DFT results

Crystal & Method & Remark & Result \\
\hline
monolayer aluminum oxychloride stacked on monolayer indium monoselenide & r²SCAN+rVV10 with HSE06 band edges & this method failed a lab check: barrier for holes & valence band offset of the bottom layer with respect to the top layer 2.44 eV \\
KLaO$_{2}$ (10$\bar{1}$4) on top of rhombohedral alumina (11$\bar{2}$3) & r²SCAN+rVV10 & - & work of interfacial separation 1.95 J/m²; minimum interfacial distance 1.75 Å; potential step due to the interface dipole -2.05 eV \\
zinc aluminum selenide (001) on top of silicon (100), coincidence cell 2 & r²SCAN+rVV10 & - & work of interfacial separation 0.543 J/m²; minimum interfacial distance 2.37 Å; potential step due to the interface dipole 0.121 eV \\
P63/mmc ScTe(10-11) on F-43m BAs(110) & r²SCAN+rVV10 & - & minimum interfacial distance 2.24 Å; potential step due to the interface dipole -1.46 eV \\
cobalt monogermanide (001) on top of MnPd (110) & r²SCAN+rVV10 & - & work of interfacial separation 3.41 J/m²; minimum interfacial distance 2.39 Å; interfacial contact potential -0.173 eV \\
fcc cobalt (100) on top of sodium yttrium sulfide (10$\bar{1}$4) & r²SCAN+rVV10 & - & minimum interfacial distance 2.44 Å; potential step due to the interface dipole 1.10 eV \\
Fm-3m MgSe(100) on Pa-3 FeS2(100) & r²SCAN+rVV10 with HSE06 band edges & - & valence band offset of the film with respect to the substrate 0.173 eV; conduction band offset of the film with respect to the substrate 0.471 eV \\
LuMg (110) on top of cubic tantalum nitride (100) & r²SCAN+rVV10 & - & work of interfacial separation 2.83 J/m²; minimum interfacial distance 2.23 Å; interfacial contact potential 0.913 eV \\